First-principles data

| Formula | Case | Theory | Remark | Result |
|---|---|---|---|---|
| reaction ScCp2Cl(g) + SiCl4(g) + 5/2 H2(g) → ScSi(s) + 5 C2H2(g) + 5 HCl(g) | - | optB88-vdW//rev-vdW-DF2 | this method missed its lab check, putting depositions too far uphill | electronic energy change of the reaction, ΔE 16.11 eV; reaction free energy at 200 °C with each gas at 1 bar 11.26 eV; reaction free energy at 300 °C with each gas at 1 bar 10.34 eV; reaction free energy at 400 °C with each gas at 1 bar 9.42 eV |
| amorphous LaAlO3 | one N2 molecule, at one cell's bottleneck, centred 1.44 Å from the nearest atom of the undisturbed glass, closest contact N to O 2.56 Å, at the transition state | r²SCAN+rVV10 | a learned potential made the glass; bonds of the glass change; what the saddle joins is unconfirmed; the barrier is only a lower bound for its path; a lower path may be missing; the top is approximate, as no saddle converged | atoms-in-molecules (AIM) net molecular charge -0.16 e; separation of the bonded atoms in the molecule 1.121 Å; largest shift in position of a host atom 1.74 Å; strain energy stored in the glass 2.31 eV; residual strain energy E_strain after removing the gas 0.80 eV |
| amorphous In-Ga mixed oxide with a molar In-to-Ga ratio of 1:2 | Ga atom (bonded to 5 O; to 4 O without the defect; 2.37 Å from the defect) at an O vacancy (charge +2; the missing O was bonded to 1 In and 2 Ga; nearest metals In at 2.1 Å, Ga at 2.2 Å, Ga at 2.4 Å, Ga at 3.0 Å and Ga at 3.7 Å) | r2SCAN | such values missed their lab check; a learned potential made the glass; includes a lasting rearrangement of the glass; the sign means little, as η is near 1 | NQCC C_Q for Ga-71 26.0 MHz; asymmetry ηQ of the quadrupole coupling tensor 0.98 |
| amorphous In-Ga-Zn oxide (In:Ga:Zn = 1:1:2) | In atom (bonded to 5 O; to 6 O without the defect; 2.33 Å from the defect) at an O vacancy (charge +2; the missing O was bonded to 2 In and 2 Zn; nearest metals Zn at 2.3 Å, In at 2.3 Å, In at 2.3 Å, Zn at 2.8 Å and Zn at 3.2 Å) | HSE06 on r²SCAN geometries | such values missed their lab check, which had only other elements; a learned potential made the glass | ¹¹⁵In quadrupole coupling C_Q (eQV_zz/h) 262 MHz |